Calculated properties

| crystal | space group | system | functional | heat of formation [eV atom⁻¹] |
|---|---|---|---|---|
| Ta6RhSb | P-4m2, no. 115 | superlattice period 2 + 2 | r2SCAN meta-GGA | -0.21 |
| TiTaV2Ge2 | P4mm | - | PET-OMat-S (machine-learned potential) | -0.49 |
| Pt2AuZn | P4/mmm, no. 123 | - | DFT (PBEsol) | -0.25 |
| TaNb2WGa2 | P4mm, no. 99 | superlattice period 2 + 2 | DFT (PBEsol) | -0.13 |